CrOCl (chromium(III) oxide chloride), 2D slab, biaxial strain ε_∥ = +1.6%
functional: DFT-PBEsol
VBM depth below vacuum: 5.67 eV

HfSSe, sheet
functional: DFT-PBE
VBM depth below vacuum: 5.78 eV

As2Se3 (diarsenic triselenide), 2D slab, using the As2S3 cell parameters
functional: DFT-PBEsol
VBM depth below vacuum: 4.97 eV

TlI (thallium monoiodide), 2D slab, biaxial strain ε_∥ = +6%
functional: rev-vdW-DF2
VBM depth below vacuum: 5.76 eV

VS2 (vanadium(IV) sulfide), 2D slab
functional: DFT-PBE
VBM depth below vacuum: 6.05 eV

As2Te3 (diarsenic tritelluride), 2D slab, biaxial strain ε_∥ = +1.6%
functional: PBE0@PBE
VBM depth below vacuum: 5.37 eV

Sb2Se3 (diantimony triselenide), 2D slab, using the Sb2S3 cell parameters
functional: PBE0@PBE
VBM depth below vacuum: 5.46 eV

ZrSSe, 2D slab
functional: hybrid DFT (HSE06)
VBM depth below vacuum: 6.43 eV

WMoO6, sheet, +3% biaxial strain in its plane
functional: DFT-PBE
remark: doubtful
VBM depth below vacuum: 8.94 eV

As2S3 (arsenious sulfide), 2D slab
functional: HSE06@PBE
VBM depth below vacuum: 6.30 eV

GaS, sheet, on the lattice of GaSe
functional: PW91
VBM depth below vacuum: 6.12 eV

HfSnS4, 2D slab, using the TiSnS4 cell parameters
functional: DFT-PBE
VBM depth below vacuum: 6.36 eV

MoSeTe, 2D slab
functional: HSEsol
remark: doubtful: the step to a band edge, which was taken from another method's bands, may not hold here
VBM depth below vacuum: 4.33 eV

BiSbSTe2, 2D slab, biaxial strain ε_∥ = +1%
functional: revPBE
VBM depth below vacuum: 5.24 eV

PtPdSe2S2, 2D slab, +0.5% uniaxial strain along the shortest lattice vector
functional: PBEsol+SOC
remark: doubtful
VBM depth below vacuum: 5.69 eV

ordered InTe0.5Se0.5, 2D slab, biaxial strain ε_∥ = +3%
functional: hybrid DFT (HSE06)
remark: doubtful
VBM depth below vacuum: 6.20 eV

CdI2, sheet
functional: hybrid DFT (HSE06)
VBM depth below vacuum: 6.95 eV

MoS2 (moly disulfide), 2D slab, biaxial strain ε_∥ = +1%
functional: DFT-PBEsol
VBM depth below vacuum: 5.97 eV

As4Se4BrClI2, 2D slab, ε_xx = +2.25%, other strain components zero, x ∥ shortest lattice vector
functional: DFT-PBEsol
VBM depth below vacuum: 5.42 eV

PbSe (lead monoselenide), 2D slab
functional: DFT-PBEsol
VBM depth below vacuum: 4.42 eV

Sn3PbO4, 2D slab, uniaxial ΔL/L_0 = +1.6% along the in-plane direction orthogonal to a shortest lattice vector
functional: optB86b-vdW
remark: doubtful
VBM depth below vacuum: 5.53 eV

In2GaBi3S9, sheet
functional: DFT-PBE
remark: doubtful
VBM depth below vacuum: 6.49 eV

GeTe (germanium(II) telluride), 2D slab
functional: DFT-PBEsol
VBM depth below vacuum: 4.06 eV

GeScSbTe4, 2D slab
functional: DFT-PBE
remark: doubtful
VBM depth below vacuum: 3.52 eV

ordered WS0.5Se1.5, 2D slab
functional: HSE06@PBE
remark: doubtful
VBM depth below vacuum: 5.27 eV

ordered Bi2Se1.5Te1.5, 2D slab
functional: hybrid DFT (HSE06)
remark: doubtful
VBM depth below vacuum: 5.83 eV

MnBr2 (manganous bromide), 2D slab, using the FeBr2 cell parameters
functional: DFT-PBE
VBM depth below vacuum: 5.53 eV

ZrNBr, sheet, +2% biaxial strain in its plane
functional: DFT (LDA)
VBM depth below vacuum: 6.71 eV

WSSe, 2D slab
functional: DFT (r2SCAN)
remark: doubtful
VBM depth below vacuum: 5.29 eV

InSb3Se3Te3, sheet
functional: DFT (r2SCAN)
remark: doubtful
VBM depth below vacuum: 5.43 eV

ordered W0.5Mo0.5Se2, 2D slab
functional: revTPSS
VBM depth below vacuum: 5.27 eV

MnI2 (manganous iodide), 2D slab
functional: hybrid DFT (HSE06)
VBM depth below vacuum: 6.34 eV